compound	case	theory	remark	ligand-uptake reaction energy [eV]
α-AlF3(01-12) decorated with a single added AlF3 unit	reaction AlCl2* + F* + HCl(g) → AlCl3* + HF(g) at the added Al atom (originally bonded to 5 F), surface unit cell of 1.92 nm²	ωB97M-V//r2SCAN+rVV10	not checked against measurements; a state may be metastable	0.48
chlorinated monoclinic HfO2(-111), with 9.2 Cl per nm²	reaction HfBr3* + Cl* + HBr(g) → HfBr4* + HCl(g) at a top Hf atom (originally bonded to 4 O and 3 Cl), 1.31 nm² cell	HSE06-D3(BJ)//r2SCAN+rVV10	not checked against measurements; includes the strain of a crowded layer; may include a rearrangement of the surface	-0.12
InF3(01-12) surface	reaction In* + F* + H2(g) → InH* + HF(g) at a top In atom (originally bonded to 6 F), surface unit cell of 1.17 nm²	rev-vdW-DF2//r2SCAN+rVV10	not checked against measurements; a state may be metastable	1.12
GaN(0001), with three F for every four top Ga atoms	reaction Ga* + F* + Hacac(g) → Ga(acac)* + HF(g) at a top Ga atom (originally bonded to 3 N and 3 F), surface unit cell of 1.40 nm²	RPBE//r2SCAN+rVV10	not checked against measurements; the polar slab has an unscreened field	-0.56
clean m-ZrO2(-111)	reaction Zr* + CH3COOH(g) → Zr(CH3COO)* + H* (on O) at a top Zr atom (originally bonded to 6 O), surface unit cell of 1.33 nm²	RPBE//r2SCAN+rVV10	not checked against measurements	-1.44
a-Al2O3 surface, no adsorbates	reaction Al(Me2amd)2* + H(Me2amd)(g) → Al(Me2amd)3* + H* (on O) (Me2amd = N,N'-dimethylacetamidinate) at a top Al atom (originally bonded to 3 O), surface unit cell of 1.11 nm²	r2SCAN+rVV10	not checked against measurements; a state may be metastable; crowded by its periodic images; one patch of a glass that a learned potential made	-0.66
β-ZrF4(100)	reaction Zr(NH2)* + F* + NH3(g) → Zr(NH2)2* + HF(g) at a top Zr atom (originally bonded to 6 F), 1.54 nm² cell	RPBE//r2SCAN+rVV10	not checked against measurements; a state may be metastable	1.02
pristine rutile SnO2(110)	reaction Sn* + Hacnac(g) → Sn(acnac)* + H* (on O) (acnac = 4-iminopent-2-en-2-olate) at a top Sn atom (originally bonded to 5 O), surface unit cell of 1.29 nm²	r2SCAN+rVV10	not checked against measurements; sensitive to the slab's thickness	-3.12